As measured, GeSe (Pnma) has a formation enthalpy of -50.3 kJ/mol (298.15 K). LDA predicts that GeSe in I4/m has a formation energy of -0.10 eV per atom.

r2SCAN gives Sn<sub>2</sub>CdBeSbAs<sub>3</sub> in Cm, no. 8 (-3.6% biaxial strain in the (001) plane) a lowest optical phonon at the zone centre (negative if imaginary) of 51.70 cm⁻¹.

Measurements on unstrained ZnSe (F-43m) find an electronic permittivity of 5.7 and a refractive index of 2.4 (at 2500 nm). r2SCAN predicts that zinc-blende ZnSe (+2.25% uniaxial strain along [110], other dimensions held) has a lowest optical phonon at the zone centre (negative if imaginary) of 193.4 cm⁻¹, a mean electronic relative permittivity of 6.443 and a long-wavelength refractive index (mean over directions) of 2.538.

GAM predicts that Rb4HgP2 in R-3m has a volume of 41.7 Å³ per atom.

PET-OMat-S (machine-learned potential) predicts that RhAu<sub>3</sub> in Pm-3m, no. 221 has a bulk modulus of 153 GPa.

PET-OMat-S (machine-learned potential) gives MoTlLiF<sub>6</sub> in P312, no. 149 a shear modulus (Hill average) of 7.84 GPa, a Young's modulus (Hill average) of 21.35 GPa, an elastic constant C11 of 36.43 GPa, an elastic constant C12 of 25.11 GPa, an elastic constant C13 of 16.72 GPa and an elastic constant C33 of 40.87 GPa.

PBEsol predicts that Bi<sub>2</sub>TiSc<sub>3</sub>P<sub>2</sub> in P3m1, no. 156 has a density of states within about 0.2 eV of the Fermi level of 0.775 states/eV per atom, a shear modulus (Hill average) of 31.01 GPa, a Young's modulus (Hill average) of 83.23 GPa, an elastic constant C11 of 107.7 GPa, an elastic constant C12 of 80.25 GPa and an elastic constant C13 of 69.76 GPa.

LDA gives As<sub>4</sub>Te<sub>3</sub> in R-3m, no. 166 (at 1.5 GPa) a volume of 24.1 Å³ per atom.